{"compound": "tetragonal HgCdSe₂", "space_group": "I-42d", "system": "point defect As_Se, sublattice concentration 1/16", "method": "DFT (PBEsol)", "substitution energy [eV]": 1.49}
{"compound": "β-molybdenum digermanide", "space_group": "I4/mmm", "system": "point defect Pt_Ge, sublattice concentration 1/18", "method": "PET-OMat-S (machine-learned potential)", "substitution energy [eV]": 0.92}
{"compound": "orthorhombic GaNi₃Ca₂Si₄", "space_group": "C222", "system": "point defect Co_Ni (4-fold site), sublattice concentration 1/9", "method": "mBEEF", "remark": "doubtful: it includes the strain energy of another functional's geometry", "substitution energy [eV]": 0.57}
{"compound": "BiYO₂I₂", "system": "point defect Br_I (next to 1 Bi, 4 I, 4 O and 4 Y) in a sheet, sublattice concentration 1/8", "method": "r2SCAN+D3(BJ)", "substitution energy [eV]": -0.55}
{"compound": "tetragonal NbSiSe", "space_group": "P4/nmm", "system": "point defect Zn_Si, sublattice concentration 1/8", "method": "rVV10", "substitution energy [eV]": 0.62}
{"compound": "α-germanium monoselenide", "space_group": "Pnma", "system": "point defect Cu_Ge, sublattice concentration 1/16", "method": "rVV10", "substitution energy [eV]": 0.85}
{"compound": "tetragonal tin(IV) sulfide", "space_group": "I-42d", "system": "point defect Bi_Sn, sublattice concentration 1/10", "method": "DFT (PBEsol)", "substitution energy [eV]": 1.60}
{"compound": "BaSr2Pd", "space_group": "Cmcm", "system": "Na substituting for Sr, 1 in 12", "method": "r2SCAN+SOC", "remark": "doubtful: it includes the strain energy of another functional's geometry", "substitution energy [eV]": 0.29}
{"compound": "trigonal Bi₄As₂Se₃", "space_group": "P-3m1", "system": "point defect Ge_As, sublattice concentration 1/8", "method": "HSE06+D3(BJ)", "remark": "doubtful: it includes the strain energy of another functional's geometry", "substitution energy [eV]": 1.20}
{"compound": "hexagonal Hf₃C₂Si", "space_group": "P6₃/mmc", "system": "point defect Mo_Hf (3-fold site), sublattice concentration 1/18", "method": "MS0", "remark": "doubtful: it includes the strain energy of another functional's geometry", "substitution energy [eV]": 1.69}
{"compound": "monoclinic Sn₂Ge₃", "space_group": "C2/m", "system": "point defect In_Ge (site 2 of 3), sublattice concentration 1/18", "method": "r2SCAN meta-GGA", "substitution energy [eV]": 0.00}
{"compound": "orthorhombic Au₄AgBa₂Sb₃", "space_group": "C222", "system": "point defect Pt_Au (site 3 of 3), sublattice concentration 1/12", "method": "DFT (PBEsol)", "substitution energy [eV]": -0.46}
{"compound": "rhombohedral MoW₄Ta₂", "space_group": "R-3m", "system": "point defect Mn_W (next to 3 Mo, 4 Ta and 7 W), sublattice concentration 1/16", "method": "HSE06 hybrid DFT", "substitution energy [eV]": 1.99}
{"compound": "hexagonal Ga₂Mo₂C", "space_group": "P6₃/mmc", "system": "point defect Re_Mo, sublattice concentration 1/16", "method": "DFT (PBEsol)", "remark": "doubtful", "substitution energy [eV]": 0.66}
{"compound": "tetragonal cadmium diarsenide", "space_group": "I4₁22", "system": "point defect In_As, sublattice concentration 1/16", "method": "PET-OMat-S (machine-learned potential)", "substitution energy [eV]": 0.99}
{"compound": "monoclinic ZnCd₂MgTe₄", "space_group": "Pm", "system": "point defect Sb_Zn, sublattice concentration 1/4", "method": "DFT-LDA", "remark": "doubtful: it includes the strain energy of another functional's geometry", "substitution energy [eV]": 1.98}
{"compound": "tetragonal V₂BaP₂", "space_group": "I4/mmm", "system": "point defect Mo_V, sublattice concentration 1/10", "method": "HSE06 hybrid DFT", "substitution energy [eV]": 0.46}
{"compound": "trigonal germanium carbide", "space_group": "P3m1", "system": "point defect B_C (site 4 of 5), sublattice concentration 1/15", "method": "TPSS", "remark": "doubtful: it includes the strain energy of another functional's geometry", "substitution energy [eV]": 0.75}
{"compound": "tetragonal TiSc₂N₃", "space_group": "I4/mmm", "system": "point defect B_N (next to 5 Sc and 1 Ti), sublattice concentration 1/15", "method": "PET-OMat-S (machine-learned potential)", "substitution energy [eV]": 4.44}
{"compound": "15R-silicon carbide", "space_group": "R3m", "system": "point defect Ge_Si (site 5 of 5), sublattice concentration 1/35", "method": "HSE06 hybrid DFT", "remark": "doubtful: it includes the strain energy of another functional's geometry", "substitution energy [eV]": 1.37}
{"compound": "Nb2AlC MAX phase", "space_group": "P63/mmc", "system": "Ru substituting for Al, 1 in 8", "method": "r2SCAN meta-GGA", "remark": "doubtful", "substitution energy [eV]": 1.58}
{"compound": "TiWPt2Al4", "space_group": "Pmm2", "system": "Pb substituting for Al (site 2 of 4), 1 in 16", "method": "r2SCAN meta-GGA", "substitution energy [eV]": 2.69}
{"compound": "La6SbBi5", "space_group": "C2/m", "system": "Sn substituting for Bi (site 1 of 3), 1 in 15", "method": "DFT-LDA", "remark": "doubtful: it includes the strain energy of another functional's geometry", "substitution energy [eV]": 1.15}
{"compound": "ZrSn3S6Se2", "space_group": "P3m1", "system": "P substituting for S (site 4 of 6), 1 in 18", "method": "MACE-MPA-0+D3(BJ) (machine-learned potential)", "substitution energy [eV]": 1.80}
{"compound": "Cu3Au-type Cu₃Pd", "system": "point defect Ir_Pd, sublattice concentration 1/8", "method": "DFT (PBEsol)", "substitution energy [eV]": 0.97}
{"compound": "tetragonal germanium(IV) sulfide", "space_group": "I-42d", "system": "point defect Be_Ge, sublattice concentration 1/10", "method": "AM05", "remark": "doubtful: it includes the strain energy of another functional's geometry", "substitution energy [eV]": 1.54}
{"compound": "trigonal Al₃Pt₂", "space_group": "P-3m1", "system": "point defect Mo_Pt, sublattice concentration 1/18", "method": "r2SCAN+rVV10", "remark": "doubtful", "substitution energy [eV]": 4.05}
{"compound": "triclinic PtSnTaS₆", "space_group": "P1", "system": "vanadium replacing Ta, sublattice concentration 1/4", "method": "r2SCAN+rVV10", "remark": "doubtful: the cells may differ in a second way, such as a distortion that only some of them made, so their differences needn't come from the stated change", "substitution energy [eV]": -0.93}
{"compound": "SbSe", "space_group": "P-3m1", "system": "S substituting for Se (site 3 of 3), 1 in 24", "method": "DFT-LDA", "remark": "doubtful: it includes the strain energy of another functional's geometry", "substitution energy [eV]": -0.12}
{"compound": "chalcopyrite copper aluminum sulfide", "system": "point defect Ge_Cu, sublattice concentration 1/10", "method": "MACE-MPA-0+D3(BJ) (machine-learned potential)", "substitution energy [eV]": 2.16}
{"compound": "hexagonal NbW₂TiSe₈", "space_group": "P-6m2", "system": "point defect Sb_W, sublattice concentration 1/8", "method": "MACE-MPA-0 (machine-learned potential)", "remark": "doubtful: it includes the strain energy of another functional's geometry", "substitution energy [eV]": 2.97}
{"compound": "cubic Zn₂Ti₃O", "space_group": "P4₁32", "system": "point defect Cu_Zn, sublattice concentration 1/8", "method": "r2SCAN+rVV10", "substitution energy [eV]": 0.35}